GaMoSbSe5 in P-1, No. 2, no spin
functional: r2SCAN+rVV10
D_calc: 5.70 g/cc
cohesive energy Ec: 3.73 eV/atom

SrIrAs in I41md, No. 109
functional: DFT-r2SCAN
formation energy: -0.82 eV/atom